At the r2SCAN+rVV10 level, the reaction C=C + NH3 → C(NH2)-CH of one molecule with one C=C bond in hydrogenated a-C containing 36 atom % H (C96H54 supercell) (at one 1.36 Å bond picked for a low transition state, with the attacked C bonded to 3 C, and the double bond's other C to 3 C at angles of 117° and 124° to the bond, with the molecule beside it, before it reacts) (remark: the glass is a bond-switching model) shows a net Bader charge of the carbon atom under attack of -0.06 e, a Bader partial charge on the other double-bond C of 0.01 e, a Bader charge on the N atom of the molecule of -1.19 e and a Bader charge on the transferred H atom of 0.41 e.